* isolated system of one neutral silicon atom and one neutral cadmium atom, lowest electronic state found, the interaction energy over the bare nuclei's repulsion: scalar-relativistic r2SCAN (remark: not checked against measurements) screening function χ at an internuclear separation of 1.8 Å 0.000554, screening function χ at an internuclear separation of 2 Å 0.000108, screening function χ at an internuclear separation of 2.2 Å -0.000124, screening function χ at an internuclear separation of 2.4 Å -0.000226
* gaseous CF2Cl⁺, singlet, cation of: chlorodifluoromethyl radical: ωB97X-D3(BJ) harmonic vibrational frequency of mode 1 of 6 (ascending order) 427 cm⁻¹, harmonic vibrational frequency of mode 2 of 6 (ascending order) 526 cm⁻¹, harmonic vibrational frequency of mode 3 of 6 (ascending order) 700 cm⁻¹, harmonic vibrational frequency of mode 4 of 6 (ascending order) 842 cm⁻¹, harmonic vibrational frequency of mode 5 of 6 (ascending order) 1454 cm⁻¹, harmonic vibrational frequency of mode 6 of 6 (ascending order) 1562 cm⁻¹
* wet-etch step in which H3PO4 in water breaks the Ga-N bond of the GaN cluster model GaCl2(H2O)-NH2, 3 further explicit waters, etchant at 1 mol/L, a path on which the metal first binds the new group: LC-ωPBE-D3(BJ)/SMD//B3LYP-D4 (remark: this method missed its lab check; includes the metal's uptake of water; the metal may hold too few waters) relative Gibbs energy of the pre-reactive complex (25 °C, separated reactants as zero) 19.7 kJ/mol, free energy at 25 °C of the intermediate with the bond unbroken and a new non-aqua ligand on the metal centre, relative to the isolated reactants -7.4 kJ/mol, G_rel(TS2) at 25 °C (Ga–N bond rupture, isolated reactants = 0) 56.6 kJ/mol, free energy of the product complex with respect to the isolated reactants at 25 °C -15.9 kJ/mol
* wurtzite Al0.75Sc0.25N with Si on 2.08% of the cation sites and C on 2.08% of the anion sites, stress-free, one quasi-random Al35Sc12SiCN47 cell, single domain: HSE (remark: not checked against measurements) stress-form piezoelectric constant (e33) 2.34 C/m2, stress-form piezoelectric constant (e31) -0.73 C/m2, stress-form piezoelectric constant (e15) -0.26 C/m2, e31,f -1.97 C/m2
* amorphous oxide with a metal composition of In:Ga:Zn = 1:1:4, Ga atom (neighbours O at 1.79, 1.82 and 1.87 Å; H at 1.77 Å; nearest metal In at 3.18 Å; 1.77 Å from the defect) at an O vacancy holding two H (charge +2; as one H on metal and a hydroxyl; the missing O was bonded to 2 Ga and 1 Zn; nearest metals Ga at 1.8 Å, Zn at 1.9 Å, Ga at 2.0 Å, Ga at 3.2 Å and Ga at 3.4 Å): r²SCAN (remark: not checked against measurements; a learned potential made the glass; without the cell's charged background, about 0.2 eV higher per unit of positive charge; with the core hole its sign may differ) ΔEB(Ga 1s, initial state) with respect to the pristine-film Ga average 0.60 eV, Ga 1s binding energy shift in the initial-state approximation, relative to the same atom without the defect 0.87 eV
* amorphous In-Ga-Zn oxide (In:Ga:Zn = 3:1:1), O atom (bonded to 2 In and 1 Ga at 1.87 to 2.17 Å), defect-free, quenched sample 3: HSE06 on r2SCAN geometries (remark: such values missed their lab check; a learned potential made the glass) oxygen-17 quadrupolar coupling C_Q 5.11 MHz
* 4H-SiC, complex formed by an interstitial oxygen atom and a carbon-on-silicon antisite, 4H polytype, charge 0, C1 symmetry, local vibrational mode: the 2nd highest of 6: HSE06 at r2SCAN's lattice (remark: may lie within the host's longitudinal optical band) harmonic vibrational wavenumber 1022 cm⁻¹
* amorphous SiO2 film surface with an areal OH density of 4.1/nm², reaction O-[C3H9Si]* + HfCp(NMe2)3 → O-Hf(C5H5)(NMe2)2* + [C3H9Si]NMe2 (HfCp(NMe2)3 = (cyclopentadienyl)tris(dimethylamido)hafnium) at a full inhibitor layer of (dimethylamino)trimethylsilane (bound by SiMe3(NMe2) + H* → SiC3H9* + C2H7N; 2.8 per nm²), 1.45 nm² cell: optB88-vdW//r2SCAN+rVV10 (remark: not checked against measurements; an unconfirmed saddle; one patch of a glass that a learned potential made; the slab has a lower form) ΔETS (vs. separated reactants) 1.79 eV, transition-state energy relative to the adsorbed state 2.72 eV
* BHCl on the (0001) surface of cobalt: rev-vdW-DF2 Bader charge on the adsorbate (net) -0.24 e, change in work function due to adsorption of one adsorbate per 0.85 nm² 0.04 eV, highest harmonic vibrational frequency of the adsorbate 1801 cm⁻¹
* gaseous MoO2(Me-amd)2, name: bis(N,N'-dimethylacetamidinato)dioxomolybdenum: ωB97M-V//ωB97X-D3(BJ) (remark: not checked against measurements) vertical IP 7.77 eV, adiabatic ionization potential 7.39 eV, adiabatic electron affinity including structural rearrangement of the anion 0.96 eV, E(neutral) − E(anion) at the rearranged anion geometry 1.94 eV
* surface reaction SiCl3OC(CH3)(CHC(CH3)(O))(ads) → acac(ads) + SiCl3(ads) on MnP-type RhSi(011) with Si termination (lattice parameters b < a < c), acac: acetylacetonate: r2SCAN+rVV10//rev-vdW-DF2 (remark: the same calculation in rev-vdW-DF2 missed its lab check; a lower, chelated state may have been missed) ETS − EIS, with the adsorbed reactant as initial state 1.73 eV
* clean monoclinic ZrO2(-111) slab, O atom (bonded to C, and to Zr of the surface; O-C 1.27 Å, O-surface Zr 2.20 Å) of intact adsorbed Mo(CO)6, coverage 0.75 per nm²: r2SCAN+rVV10 perpendicular height above the outermost heavy atom of the adsorbate-free substrate 1.3 Å